Calculated properties

| compound | space group | case | functional | remark | ΔE$_f$ [eV per atom] | experimental value |
|---|---|---|---|---|---|---|
| tin gold fluoride SnAu$_2$F$_8$ | P$\bar{1}$ | - | HSE06+D3(BJ) | doubtful: it includes the strain energy of another functional's geometry | -1.54 | - |
| tin sulfide SnS | P4/nmm | started as Cmce | r²SCAN+rVV10 | - | -0.44 | SnS (Pnma): formation enthalpy -100.42 kJ/mol (298 K) |
| Al$_2$Si$_2$TeSe | P2/m | - | r²SCAN+rVV10 | - | -0.43 | - |
| gallium telluride Ga$_3$Te$_4$ | C2/m | - | HSE06 | doubtful: it includes the strain energy of another functional's geometry | -0.25 | - |
| Ba3GeO5 | P-43m | - | OFR2 | - | -2.54 | - |
| nickel germanide Ni$_2$Ge | P$\bar{6}$2m | - | PBEsol | - | -0.36 | Ni2Ge (Pnma): formation enthalpy -111 kJ/mol, or -0.383 eV/atom |
| Cd3SSeTe | Imm2, No. 44 | - | BLYP+D3(BJ) | - | -0.53 | - |
| MgSiBi$_2$ | P4/mmm | - | PBEsol | - | 0.21 | - |